Calculated properties

With GGA-PBE, we obtain for Al5Ga2ScN8 (P-42m, tetragonal) (remark: doubtful) a hole conductivity effective mass (directional harmonic mean) of 3.711 mₑ.
With PBE+D3(BJ), we obtain for TaFeP2I2 (P-6m2, hexagonal) ((0001) biaxial strain, ε_∥ = +1.6%, ε_⊥ = 0) a magnetic moment per atom of 0.25 μB per atom.
Calculations on Ag3BO3 (R-3c, rhombohedral) ((0001) biaxial strain, ε_∥ = +1.5%, ε_⊥ = 0) with PET-OMAD-S (machine-learned potential) (remark: doubtful: it relaxed to a cell whose proportions differ from the given one's by over 8%) yield a total energy per atom referenced to zero strain of 5.139 meV atom⁻¹ and a mean in-plane stress (negative in compression) of 4.051 GPa.
With GGA-PBEsol, we obtain for PtCu (P4/mmm, tetragonal) (remark: doubtful: it includes the strain energy of another functional's geometry) a heat of formation of -0.10 eV per atom.
Calculations on Pb5Sn6Si (P1, triclinic) with r2SCAN+SOC yield an atomic volume of 36.5 Å³ per atom.
With GGA-PBE, we obtain for SbTe4 (P4/mcc, tetragonal) (-2.25% biaxial strain parallel to (001)) an a-axis length of 6.328 Å, a c of 8.201 Å, a volumetric mass density of 6.394 g cm⁻³, an average nearest-neighbor distance of 2.958 Å, a shortest Te–neighbor distance in the first coordination shell of 2.891 Å and a first-shell Te bond distance (max.) of 2.891 Å.
Calculations on Cd2Zn2Se3Te (Cm) with Stillinger-Weber (force field) yield an atomic volume of 26.5 Å³ per atom.
With r²SCAN, we obtain for Pt6GeSi2 (P-6, hexagonal) (-1.5% biaxial strain parallel to (0001)) an a-axis length of 6.437 Å, a c of 3.702 Å, a volumetric mass density of 16.24 g cm⁻³, an average nearest-neighbor distance of 2.429 Å, a shortest Si–neighbor distance in the first coordination shell of 2.382 Å and a first-shell Si bond distance (max.) of 2.654 Å.